Simulation summary

The Te_O defect in alpha-quartz SiO2 (charge +1, spin 1/2, about C1 symmetry, nucleus: Si with 3 O at 1.59 to 1.60 Å and 1 Te at 2.47 Å, 2.47 Å from the atom with the most spin, mean of 2 alike) was studied in HSE (remark: the isotropic part lacks core polarization), where its ²⁹Si HFC Axx (principal value of smallest magnitude) equals 25.3 MHz, its middle principal silicon-29 HFC value by magnitude equals 25.6 MHz and its largest-magnitude principal value of the ²⁹Si hyperfine tensor equals 29.1 MHz. Within ωB97M-V//ωB97X-D3(BJ), the gas-phase dissociative ionization e⁻ + SbMe2(OSiMe3) → SbMe(OSiMe3)⁺ + CH3 + 2 e⁻ (remark: not checked against measurements) is found to have a 0 K thermochemical threshold energy of 9.60 eV. Within ωB97M-V//ωB97X-D3(BJ), the gas-phase proton-transfer reaction MoO(OH)3Cl + H2O → MoO(OH)4 + HCl (remark: this method missed its lab check on activation energies; the saddle lies below the separated products) is found to have an activation enthalpy ΔH‡ at 298 K for the singlet pathway from isolated reactants of 4.4 kJ mol⁻¹. an As vacancy near the interface of pseudomorphic In0.5Ga0.5P on GaAs(001) (7.7 Å into the GaAs from interface 1, at a site bonded to 4 Ga) was studied in HSE (remark: one site in one model), where its M_tot (spin) for charge state +3 equals 0.00 μB and its R_min(Ga-Ga) across the vacancy (charge +3) equals 4.86 angstrom. Within LAK ΔSCF on r2SCAN geometries, an O atom (neighbours Ga at 1.85 Å (which has 4 O), Zn at 1.94 Å (4 O), In at 2.13 Å (3 O); 2.68 Å from the defect) at an O vacancy holding one H (charge -1; as H on metal; the missing O was bonded to 1 In and 2 Zn; nearest metals Zn at 1.6 Å, Zn at 1.8 Å, In at 1.8 Å, Zn at 2.8 Å and In at 2.9 Å) in amorphous oxide with a metal composition of In:Ga:Zn = 1:1:4 (remark: not checked against measurements; a learned potential made the glass; metals trap two of the electrons, and in HSE06 such forms are almost never as stable as charge +1; without the cell's charged background, about 0.2 eV higher per unit of positive charge) is found to have an O 1s binding energy relative to the average for oxygen in the defect-free film of -0.37 eV. The reaction Zr(C2H5)4* → Zr vacancy + Zr(C2H5)4(g) at a top Zr atom (originally bonded to 6 F) on amorphous ZrF4 (1.39 nm² cell) was studied in rev-vdW-DF2//r2SCAN+rVV10 (remark: not checked against measurements; one site of one small amorphous model), where its etch product desorption energy equals 1.95 eV. A surface Ti atom (bonded to 7 Si, and to 5 C of the adsorbate; 0.4 Å above the adsorbate-free surface's top heavy atom) beside reacted TiCp(NMe2)3 (split into C6H18N3Ti (on Si and Ti) and C5H5 (on Ti)) on clean (001)-oriented C54 TiSi2 surface (0.64 nm⁻² coverage) was studied in r2SCAN ΔSCF on r2SCAN+rVV10 geometries (remark: its lab check passed, but had no case like this; the thin slab distorts; the surface is metastable, as it has a lower form; other products may be lower), where its Ti 2p3/2 CLS relative to the substrate component equals 0.88 eV, its Ti 2p3/2 initial-state shift vs. the substrate line equals 1.23 eV and its core-hole screening contribution to the Ti 2p3/2 BE shift relative to the substrate signal equals -0.35 eV. the reaction Rh(EtCp)(chd)* → Rh(cyclo[CH2CHCHCHCHCH])(EtCp)* + H* on Rh(211) precovered with 7.9 O per nm² (1.78 nm² cell, chd: 1,3-cyclohexadiene) was studied in harmonic transition-state theory on optB88-vdW//rev-vdW-DF2 (remark: the same calculation in rev-vdW-DF2 missed its lab check on clean surfaces' barriers; the layer rearranges into a higher form than its reference, and a lower one may exist; an adsorbate's ring lies on the surface, and has nearly left its metal; may be too fast, as any rise to the separated fragments isn't counted), where its log10 of the forward rate constant in s⁻¹ at 200 °C equals 1.1, its log10 of the forward rate constant in s⁻¹ at 300 °C equals 3.2 and its log10 of the forward rate constant in s⁻¹ at 400 °C equals 4.7. The V_O-Ta_Hf associate in ordered Hf0.5Zr0.5O2 (Pc, No. 7) (polar orthorhombic phase, Hf and Zr in alternate (001) planes, charge -2, spin 1/2, on the O site with 1 Hf and 2 Zr at a mean 2.11 Å, about C1 symmetry, nucleus: Zr with 6 O at 2.16 to 2.46 Å and 1 Ta at 2.83 Å, 2.83 Å from the atom with the most spin) was studied in DD-PBE0 on HSE06 geometries (remark: hardly checked against measurements for such a metal; the isotropic part is numerically unsure by about 3 MHz; the isotropic part lacks core polarization), where its a_iso(⁹¹Zr) equals 21.4 MHz. One impact of a neutral 5 eV H atom on GaN(0001) covered with ¾ Cl per top-layer Ga (normally incident, aim offset 0.1 Å from the highest Ga atom, line passing Cl (1.8 Å above the top) at 1.78 Å and Cl (1.8 Å above the top) at 1.85 Å, slab 0 K, at peak projectile force) was studied in PBEsol on r2SCAN geometries (remark: not checked against measurements; one trajectory, not a mean), where its E_pot relative to the resting slab plus the isolated projectile equals 4.42 eV. Within LAK ΔSCF on r2SCAN geometries, an O atom (of a hydroxyl; neighbours Zn at 2.01 Å (which has 4 O), In at 2.12 Å (4 O), Zn at 2.18 Å (5 O); H at 1.013 Å; 1.01 Å from the defect) at interstitial H (charge -1; as a hydroxyl; nearest metals In at 2.3 Å, Zn at 2.3 Å, Zn at 2.6 Å, In at 2.7 Å and In at 2.8 Å) in amorphous oxide with a metal composition of In:Ga:Zn = 3:1:1 (remark: a learned potential made the glass; it may ionize in a larger cell; metals trap two of the electrons, and in HSE06 such forms are almost never as stable as charge +1; without the cell's charged background, about 0.2 eV higher per unit of positive charge) is found to have an O 1s binding energy relative to the average for oxygen in the defect-free film of 1.57 eV. In substituted at the Ru position in non-crystalline Ru50Zr50 (averaged over the different sites) was studied in r²SCAN (remark: not checked against measurements; a learned potential made the glass; some hops differ from the host atom's; sites were chosen for an easy hop of the host's atom), where its binding energy to a neighboring Ru vacancy (positive = attractive) equals 0.00 eV. Within G0W0@ωB97X-D3(BJ)//ωB97X-D3(BJ), gaseous FeCpCl(CO) (name: carbonylchloro(cyclopentadienyl)iron) (remark: not checked against measurements; a ground state's spin is unsure) is found to have a binding energy of occupied level 13 counted down from the HOMO, degenerate levels counted once of 11.0 eV, a binding energy of occupied level 14 counted down from the HOMO, degenerate levels counted once of 11.3 eV, a binding energy of occupied level 15 counted down from the HOMO, degenerate levels counted once of 11.4 eV, a binding energy of occupied level 16 counted down from the HOMO, degenerate levels counted once of 13.9 eV, a binding energy of occupied level 17 counted down from the HOMO, degenerate levels counted once of 14.3 eV and a binding energy of occupied level 18 counted down from the HOMO, degenerate levels counted once of 14.6 eV. Within ωB97M-V/SMD//B3LYP-D4, the bond-breaking attack of HF with H3O⁺ on the Si–Si bond of the Si model cluster SiHF2-SiH3 in water (3 additional explicit water molecules, 1 M preassociated etchant, associative pathway) (remark: this method missed its lab check) is found to have a gas-phase electronic contribution to ΔG‡ at 25 °C of 199.1 kJ mol⁻¹, a continuum solvation component of the Gibbs free energy barrier at 25 °C of -151.5 kJ mol⁻¹, a zero-point component ΔE_ZPE of the Gibbs activation energy at 25 °C of 12.0 kJ mol⁻¹, a thermal contribution to the activation enthalpy (excluding zero-point energy) at 25 °C of 1.3 kJ mol⁻¹ and an entropic component of the activation free energy (−TΔS, 25 °C) of 49.4 kJ mol⁻¹. An O atom (bonded to 3 In and 1 Zn; 3.15 Å from the defect) at an O vacancy (charge +2; the missing O was bonded to 1 In and 2 Zn; nearest metals Zn at 2.0 Å, Zn at 2.1 Å, In at 2.3 Å, Zn at 3.2 Å and In at 3.6 Å) in amorphous In-Zn oxide (In:Zn = 5:1) was studied in LAK on r2SCAN geometries (remark: such values missed their lab check; a learned potential made the glass), where its ¹⁷O quadrupolar coupling constant C_Q equals 4.79 MHz. Within RPBE on rescaled rev-vdW-DF2 geometries, a single Pt-for-Mo substitution 1.7 Å deep in the Si-terminated (10-11) slab of hexagonal MoSi2 (remark: the same calculation in rev-vdW-DF2 missed its lab check on pure metals) is found to have an E_f(Pt_Mo) with respect to solid Pt and Mo of 0.38 eV and a segregation energy E_seg with respect to the same type of site at a depth of 4.6 Å (negative if this site is favoured) of -0.83 eV. Within PBEsol on rescaled r2SCAN geometries, one additional O atom incorporated in an amorphous Ru80P20 matrix (mean over sampled cells, zero-point vibrations neglected) (remark: not checked against measurements; for H in metallic glasses such barriers are mostly above the measured ones; a learned potential made the glass) is found to have a per-atom activation energy of the permeation coefficient with spin-triplet O2 gas as the reference of 0.73 eV. Within HSE06 (relaxed in HSE06), interstitial O in amorphous In-Ga-Zn-O with an In:Ga:Zn atomic ratio of 4:1:1 (where the defect of charge 0 is a peroxide species, first O coordinated to Zn at 2.01 Å and In at 2.21 and 2.65 Å, second to In at 2.20 and 2.26 Å) (remark: a learned potential made the glass; not checked against measurements, and a related check on crystals missed; one site in one model; includes a lasting rearrangement of the glass) is found to have a (−1/−2) thermodynamic transition level below the conduction band edge of 0.99 eV and a (−1/−2) thermodynamic transition level above the valence band edge of 1.36 eV. the reaction ScCp2Cl* → ScCpCl* + (Cp)* on Al/Sc-terminated Al3Sc(111) precovered with 3.4 CH3CH(CH2)CH3 per nm² (2.03 nm² cell) was studied in r2SCAN+rVV10//rev-vdW-DF2 (remark: the same calculation in rev-vdW-DF2 missed its lab check on clean surfaces' barriers; DFT didn't follow the whole path), where its activation barrier relative to the adsorbed reactant equals 2.59 eV and its energy of the activated complex relative to the reactant in the gas phase equals 2.01 eV. The Li_i-N_O associate in wurtzite ZnO (P63mc, No. 186) (charge +1, spin 1/2, about Cs symmetry, nucleus: N with 4 Zn at 1.96 to 2.18 Å, part of the defect and with the most spin) was studied in HSE, where its PAW-sphere p spin population of the atom equals 0.480 electrons. The reaction O-H* + O-GaCl2* → (O)2GaCl* + HCl (later ligand exchange; following O-H* + GaCl3 → O-GaCl2* + HCl; the grafted Ga is bonded to one O and two OH of the surface) on hydroxylated β-Ga2O3(010), with 5.8 terminal OH and 5.8 bridging OH per nm² (1.37 nm² cell) was studied in r2SCAN+rVV10 (remark: the saddle may be that of another motion), where its ZPE correction to Ea equals -0.11 eV. a Ge dangling bond with two Ge and one Si back-bond near the SiO2/Si0.25Ge0.75(001) interface, the Si0.25Ge0.75 relaxed (0.5 Å into the Si0.25Ge0.75 from interface 2, total charge 0, reaction: Ge• + HCl → Ge-Cl + H) was studied in RPBE + transition-state theory with a kT/h prefactor (remark: one path at one site in one model; a route with other bond changes is lower; not checked against measurements), where its log₁₀ of the forward reaction rate (s⁻¹) including zero-point energy at 125 °C equals -2.4 and its log₁₀ of the forward reaction rate (s⁻¹) including zero-point energy at 400 °C equals 4.1. Within DD-PBE0 on HSE06 geometries, the S_O-F_O associate in m-HfO2 (charge state 0, total spin 1/2, O sites with CN = 3 (avg. O–Hf 2.08 Å) and CN = 3 (avg. 2.08 Å), point group ≈ C1) (remark: this charge is never the stable one) is found to have a total fluorine spin population of 0.05 electrons, a total hafnium spin population of 0.65 electrons, a total oxygen spin population of 0.28 electrons and a total sulfur spin population of 0.02 electrons. Rh interstitial migration in AlTi2C (P63/mmc, No. 194) was studied in PBEsol on r2SCAN geometries (remark: not checked against measurements), where its migration barrier within the (001) plane equals 0.53 eV, its Em (3D), upper bound equals 7.83 eV and its solution energy at the highest saddle point, relative to bulk Rh equals 0.43 eV.